1. Cd2Fe3Si (R-3m): HISS (remark: without LO-TO splitting) top zone-centre optical mode 406 1/cm
2. CdAlAsSe (R3m), -3% biaxial strain in the (0001) plane: PET-OMat-S (machine-learned potential) strain-induced change in total energy 16.45 meV/atom, average in-plane stress (σ_xx + σ_yy)/2 (tensile > 0) -3.492 GPa
3. LaYTa2O8 (P2): hybrid DFT (HSE06) heat of formation -3.37 eV/atom
4. ZrNbW4 (F-43m): DFT (LDA) calculated bandgap energy 0.00 eV